{"compound": "MgSc2SeSTe2", "space_group": "P1", "method": "r2SCAN+SOC", "E_f [eV/atom]": -1.4}
{"compound": "YWO4", "space_group": "Cmmm", "method": "PBEsol", "E_f [eV/atom]": -2.7}
{"compound": "IrCoAl2", "space_group": "Fm-3m", "method": "RPA@r2SCAN", "E_f [eV/atom]": -0.8}
{"compound": "Mg4Sc4ZnCu", "space_group": "Cmmm", "method": "PET-MAD-S 1.6 (machine-learned potential)", "E_f [eV/atom]": -0.2}
{"compound": "AgBSe2", "space_group": "I-42d", "method": "PBEsol+D3(BJ)", "E_f [eV/atom]": 0.0}
{"compound": "KZn4P3", "space_group": "R-3m", "method": "PBEsol", "E_f [eV/atom]": -0.3}
{"compound": "BaSrAlNbO6", "space_group": "F-43m", "method": "PBEsol", "E_f [eV/atom]": -3.1}
{"compound": "NaBSiS4", "space_group": "I-4", "method": "r2SCAN", "E_f [eV/atom]": -0.8}
{"compound": "Cd3SbBr3", "space_group": "Pm", "method": "PBEsol", "E_f [eV/atom]": -0.6}
{"compound": "Sr2SiF8", "space_group": "C2/m", "method": "r2SCAN+D3(BJ)", "E_f [eV/atom]": -3.9}
{"compound": "Cd3Hg2Se2Te3", "space_group": "R3m", "method": "AM05", "E_f [eV/atom]": -0.4}
{"compound": "OsAu5", "space_group": "Cmmm", "method": "r2SCAN", "E_f [eV/atom]": 0.5}
{"compound": "ScZn2SbO6", "space_group": "R3", "method": "r2SCAN", "E_f [eV/atom]": -2.2}
{"compound": "Ta4Zr2C3", "space_group": "P3m1", "method": "PET-OMAD-S (machine-learned potential)", "E_f [eV/atom]": -0.6}
{"compound": "V6Mo3ZnW2", "space_group": "Immm", "method": "PBEsol", "E_f [eV/atom]": -0.1}
{"compound": "KInS2", "space_group": "R3m", "method": "LDA", "E_f [eV/atom]": -1.0}
{"compound": "Mg2ZnO3", "space_group": "P4/nmm", "method": "r2SCAN", "E_f [eV/atom]": -2.5}
{"compound": "RbBiSe2", "space_group": "R-3m", "method": "PET-OMat-S (machine-learned potential)", "E_f [eV/atom]": -0.8}
{"compound": "InPCl6", "space_group": "P312", "method": "RPA@r2SCAN", "E_f [eV/atom]": -0.9}
{"compound": "Zn6Se2Te3S", "space_group": "C2", "method": "rev-vdW-DF2", "E_f [eV/atom]": -0.4}
{"compound": "Ti2ZnSn", "space_group": "I-4m2", "method": "PBEsol", "E_f [eV/atom]": -0.3}
{"compound": "Ti2Si", "space_group": "P4/nmm", "method": "MS1", "E_f [eV/atom]": -0.6}
{"compound": "NbTi2", "space_group": "Fd-3m", "method": "HSE06", "remark": "doubtful: it includes the strain energy of another functional's geometry", "E_f [eV/atom]": 0.2}
{"compound": "Ru2NiAl3", "space_group": "P4/mmm", "method": "AM05", "E_f [eV/atom]": -0.7}
{"compound": "BeNaAgSiSe4", "space_group": "I-4", "method": "SCAN+rVV10", "E_f [eV/atom]": -0.7}
{"compound": "W2O2Cl3F3", "space_group": "Pm", "method": "rVV10", "E_f [eV/atom]": -2.0}
{"compound": "RbOsF6", "space_group": "R-3", "method": "r2SCAN", "E_f [eV/atom]": -2.4}
{"compound": "Heusler MnNi2Sb", "space_group": "Fm-3m", "method": "MS2", "remark": "doubtful: it includes the strain energy of another functional's geometry", "E_f [eV/atom]": -0.2}
{"compound": "VHf2MoC4", "space_group": "Pmmm", "method": "MACE-MPA-0 (machine-learned potential)", "E_f [eV/atom]": -0.5}
{"compound": "MgLa2FeS6", "space_group": "R-3", "method": "HSE06", "remark": "doubtful", "E_f [eV/atom]": -1.5}
{"compound": "ZnPt2Si2", "space_group": "C2/m", "method": "SOGGA11", "E_f [eV/atom]": -0.5}
{"compound": "Ca2IrSi", "space_group": "Amm2", "method": "OFR2", "E_f [eV/atom]": -0.6}